First-principles data

DFT-LDA run on AlB2-type YB2, N_B, doped at 1 in 16, biaxially strained by -1% in the (0001) plane (remark: doubtful: it includes the strain energy of another functional's geometry) finished: substitution energy E_sub = -0.41 eV